{"formula": "Co2ZnSi(102) surface", "sg": "P4/mmm", "xc": "r²SCAN", "remark": "on (102), next to Co and Zn", "energy of dissociatively adsorbed H2O with adjacent fragments, using the r²SCAN functional [eV]": -0.82}
{"formula": "Ti4N5", "sg": "I4/m", "case": "(001) surface", "xc": "r²SCAN", "remark": "on (001), O next to Ti, H to N", "energy of dissociatively adsorbed H2O with adjacent fragments, using the r²SCAN functional [eV]": -1.11}